Computed values

With HSE, we obtain for the (1 0 0) surface plane of AlNi4Fe (space group C2/m) (t_film = 7.6 Å) a DOS near EF (about ±0.2 eV) of 0.310 states/eV per atom, a spin polarization around the Fermi energy of -9.92 % and a maximum atom-resolved spin moment of 3.362 μ_B.
Calculations on the (0 1 0) surface plane of TaTi5N6 (space group C2/m) (t_film = 13.5 Å) with SOGGA yield a DOS near EF (about ±0.2 eV) of 0.426 states/eV per atom.
With r²SCAN, we obtain for the (0 1 0) surface plane of NbTi5 (space group Amm2) (t_film = 9.8 Å) a DOS near EF (about ±0.2 eV) of 1.266 states/eV per atom.
With optB88-vdW, we obtain for GaY6As2 (space group P-62m) a DOS near EF (about ±0.2 eV) of 1.555 states/eV per atom.
With GGA-PBEsol, we obtain for AuFeLa3 (space group C2/m) a DOS near EF (about ±0.2 eV) of 1.072 states/eV per atom, a spin polarization around the Fermi energy of -1.72 % and a maximum atom-resolved spin moment of 0.789 μ_B.
With TASK, we obtain for Ti2CrTe4 (space group C2/m) a DOS near EF (about ±0.2 eV) of 0.330 states/eV per atom, a spin polarization around the Fermi energy of 99.01 % and a maximum atom-resolved spin moment of 3.812 μ_B.
With r²SCAN, we obtain for Al5RhRu4 (space group P4/mmm) a DOS near EF (about ±0.2 eV) of 0.635 states/eV per atom.
Calculations on the (1 1 0) surface plane of AlNiSc2 (space group P4/mmm) (t_film = 11.3 Å) with GGA-PBEsol yield a DOS near EF (about ±0.2 eV) of 0.827 states/eV per atom.